| formula | space group | system | method | density of states within about 0.4 eV of the Fermi energy [states/eV per atom] |
|---|---|---|---|---|
| TaNi4Cu | F-43m | neutral C interstitial, 24-atom cell | DFT (PBEsol) | 0.689 |